crystal  symmetry  system  functional  volume [Å³ per atom]
ZrPd$_{2}$Au  I4/mmm  at 5 GPa  r2SCAN+SOC  16.2
Hf$_{5}$ZrRh$_{4}$Cu$_{2}$  I4/mmm  -  OFR2  16.8
MgCu$_{2}$Se$_{2}$  P$\bar{3}$m1  -  SevenNet-0 (machine-learned potential)  18.1
KCuH2  C2/m  -  MS1  16.0
D022-MgAl$_{3}$  -  -  r2SCAN+rVV10  17.3
Mg$_{3}$SnS$_{2}$Te$_{2}$  P3m1  at 6 GPa  LC-ωPBE+SOC  26.0
NbVRe$_{2}$  Fm$\bar{3}$m  -  PBEsol  14.8
K$_{2}$PdO$_{2}$  Cmc2$_{1}$  -  r2SCAN  16.5